First-principles data

We ran GGA-PBEsol on YScInN₃ (No. 44) (uniaxial strain ∥ [001]: -0.75%) and found that its unit-cell edge length a is 3.313 angstrom, its lattice constant b is 4.707 angstrom, its unit-cell parameter c is 9.749 angstrom, its density is 6.350 g/cm³, its avg. NN distance r_NN is 2.280 angstrom and its d_min(Sc–first shell) is 2.241 angstrom.
When PtI2Br (C2/c) (-2% biaxial strain in the (001) plane) is calculated with HSE, the unit-cell edge length a is 7.140 angstrom, the lattice constant b is 11.91 angstrom, the unit-cell parameter c is 13.33 angstrom, the density is 6.343 g/cm³, the avg. NN distance r_NN is 2.539 angstrom and the d_min(I–first shell) is 2.611 angstrom.